Simulation summary

gas-phase abstraction reaction Al(CH3CH(CH3)O)(CH3)2 + O → Al(CH3CH(CH2)O)(CH3)2 + OH by ωB97X-D3(BJ) → Hirshfeld charge on the Al in the first product 0.60 e, O-H distance (new bond in the second product) 0.98 Å, O-H Mayer bond order (new bond in the second product) 0.99, Hirshfeld charge on the O in the second product -0.17 e
gas-phase abstraction reaction of Al(C2H5)3 with NH2 to give Al(CH3CH)(C2H5)2 and NH3 by ωB97X-D3(BJ) → Hirshfeld charge on the Al in the first product 0.53 e, N-H distance (new bond in the second product) 1.01 Å, N-H Mayer bond order (new bond in the second product) 1.00, Hirshfeld charge on the N in the second product -0.33 e